First-principles data

We ran r²SCAN on CaBi2HfO6 [R3, rhombohedral] (under 6 GPa) and found that its static permittivity is 38. When Al3InN4 [P-43m, cubic] is calculated with GGA-PBEsol, the static permittivity is 10. We ran GGA-PBEsol on ZnHgTi2O6 [R3, rhombohedral] and found that its static permittivity is 30. When Ga3AlP2As2 [Pmm2, orthorhombic] (under 0.5 GPa) is calculated with r2SCAN+D3(BJ), the static permittivity is 11.